amorphous InGaZnO4 of low density (5.24 g/cm³), O atom (bonded to 1 Ga and 2 Zn at 1.83 to 1.95 Å), defect-free, quenched sample 8
functional: r²SCAN
remark: such values missed their lab check; a learned potential made the glass
¹⁷O NMR quadrupolar coupling parameter C_Q: 5.72 MHz
EFG tensor asymmetry: 0.60